## Ti4AuZn3 in P4/mmm
SevenNet-l3i5 (machine-learned potential) results
elastic stiffness coefficient c44: 72.66 GPa
Hill-averaged Poisson ratio: 0.369
longitudinal sound speed in the polycrystalline material: 4.751 km s⁻¹
transverse sound velocity v_t of the polycrystalline aggregate: 2.163 km s⁻¹
Debye temperature (elastic): 288.3 K